formula  system  functional  remark  length of the hop over the barrier [Å]  largest net move of an atom of the glass in the hop over the barrier [Å]  barrier of that single hop from its shallower side (at coarser settings) [eV]  barrier of that single hop from its deeper side (at coarser settings) [eV]
InGaZnO4 in non-crystalline form  one H2 molecule, at one cell's bottleneck, in a ring of 1 Ga, 1 In, 2 Zn and 4 O atoms, centred 2 Å from the nearest atom of the undisturbed glass, closest contact H to Zn 1.97 Å  r2SCAN+rVV10  a learned potential made the glass; bonds of the glass change; for the intact gas, which may also react with the glass  1.3  1.7  0.39  0.57